- NiAl(110) (clean surface), surface Ni atom (bonded to 6 Al and 4 Ni, and to Ga of the adsorbate; 0.2 Å below the adsorbate-free surface's top heavy atom) beside intact adsorbed GaCl3, surface concentration Γ = 1.08 nm⁻²: r2SCAN+rVV10 (remark: at best metastable, as a reacted form is lower) smallest bonded Ni–Al distance 2.38 Å, longest Ni-Al bond distance 2.54 Å, min. Ni-Ni bond distance 2.74 Å, maximum bond distance r_max(Ni–Ni) 2.96 Å, substrate–adsorbate bond distance d(Ni–Ga) 2.28 Å